Computed values

Within DFT (r2SCAN), MoCo3 (P-6m2) (on the lattice of MoRu3) is found to have a net moment of 1.3 μB per atom.